Computed values

trigonal Al2PAs (P3m1, No. 156), under +3.6% shear between [1-100] and [0001] by GFN1-xTB (tight binding) => energy relative to the unstrained cell 2.290 meV/atom, shear stress 0.943 GPa
trigonal MoSeTe (P-3m1, No. 164), +1% biaxial strain parallel to (0001) by PBE+D3(BJ) => lattice constant a 3.420 Å, lattice constant c 13.17 Å, density 7.532 g/cm³, mean distance to the nearest neighbour 2.603 Å, shortest distance from Te to its first shell of neighbours 2.713 Å, longest distance from Te to its first shell of neighbours 2.713 Å
monoclinic ScGa2AlO6 (Cm, No. 8) by TPSS (remark: doubtful: it includes the strain energy of another functional's geometry) => formation energy -2.5 eV/atom
tetragonal Ag2Sb (P4/nmm, No. 129) by PET-OMat-S (machine-learned potential) => formation energy 0.0 eV/atom